DFT results

* CsNiPO4·6H2O [F-43m]: HSE06 high-frequency relative permittivity 2.27, refraction index 1.51, birefringence magnitude 0.000, below-gap reflectance 0.041, electronic polarizability 17.8 Å³ per formula unit